Computed values

Task: estimate the transition-state theory on HSE06-D3(BJ)//r2SCAN+rVV10 result for the reaction O-H* + HfCpCl3 → O-Hf(C5H5)Cl2* + HCl (HfCpCl3 = trichloro(cyclopentadienyl)hafnium) at a full inhibitor layer of acetic acid (bound by AcOH + OH* → C2H3O2* + H2O; 3.4 per nm²), less one molecule per cell, on a-SiO$_2$ with a surface OH coverage of 4.1 per nm² (1.45 nm² supercell, gas pressure 10 Pa) (remark: not checked against measurements; one patch of a glass that a learned potential made; the slab has a lower form; with estimated vibrations).
Answer: log10(net TOF / s⁻¹) at 150 °C, without competing reactions 1.9, log10(net TOF / s⁻¹) at 250 °C, without competing reactions 1.3 and log10(net TOF / s⁻¹) at 350 °C, without competing reactions 1.0